Simulation summary

HfPtS2Se2 in P-3m1, #164 was studied in HSE12, where its calculated band gap equals 1.24 eV.

Within B3LYP, LiRbHgTe in F-43m, #216 is found to have a calculated band gap of 2.42 eV.

Ac2O3 in P-3m1, #164 (at 4 GPa) was studied in rMGGAC, where its calculated band gap equals 4.41 eV.

Ca4As2BrI in R-3m (+3% shear strain between [11-20] and [1-100]) was studied in r2SCAN0, where its calculated band gap equals 3.03 eV.